## dangling bond of Ge3≡Ge• type near the Ge(001)/HfO2 interface, 0.7 Å into the Ge from interface 2, the lower (001) face of Ge against HfO2, total charge 0, reaction: Ge-H + HF → Ge-F + H2
DFT-HSE06 results
remark: one path at one site in one model; an end point may not be fully relaxed; not checked against measurements
EFS relative to isolated neutral passivated site + HF(g): -0.21 eV
ΔE_rxn (separated reactants → separated products): -0.32 eV